Computed values

elementary step Mo((CH3)3CN)2Cl2* → Mo((CH3)3CN)Cl2* + (CH3)3CN* on an O-precovered (11.4 nm⁻²) Mo(110) slab, periodic surface cell of 1.75 square nanometres
functional: r²SCAN+rVV10//rev-vdW-DF2
remark: the same calculation in rev-vdW-DF2 missed its lab check on clean surfaces' barriers; the layer has a lower arrangement that the search missed; the layer rearranges into a higher form than its reference, and a lower one may exist
TS energy vs. gas-phase reactant: -1.59 eV

the reaction CH3CH(CH3)OH* → CH3CH(CH3)O* + H* on Ir(111) precovered with 7.8 Cl per nm², 1.03 nm² cell
functional: RPBE//rev-vdW-DF2
remark: the barrier may be too high, as the path starts above the reactants' lowest state; the search may have missed a lower arrangement of the layer
TS energy vs. gas-phase reactant: 2.30 eV
transition-state destabilization relative to the clean surface, both energies referenced to the gas (positive = less stable): 1.37 eV

reaction Rh(EtCp)(cod)* → Rh(cyclo[CCH2CH2CHCHCH2CH2CH])(EtCp)* + H* on Rh(211) precovered with 11.2 H per nm², 1.78 nm² cell, cod: 1,5-cyclooctadiene
functional: rev-vdW-DF2
remark: this method missed its lab check on clean surfaces' barriers; the barrier may be too high, as the path starts above the reactants' lowest state
TS energy vs. gas-phase reactant: -1.60 eV
transition-state destabilization relative to the clean surface, both energies referenced to the gas (positive = less stable): 1.17 eV

the reaction Al(N(CH3)2)3* → Al(N(CH3)2)2* + N(CH3)2* on Al-terminated RuAl(100) precovered with 1.9 chd per nm², 1.61 nm² cell, chd: 1,3-cyclohexadiene
functional: RPBE//rev-vdW-DF2
remark: the layer rearranges into a higher form than its reference, and a lower one may exist
TS energy vs. gas-phase reactant: 1.81 eV
transition-state destabilization relative to the clean surface, both energies referenced to the gas (positive = less stable): 2.32 eV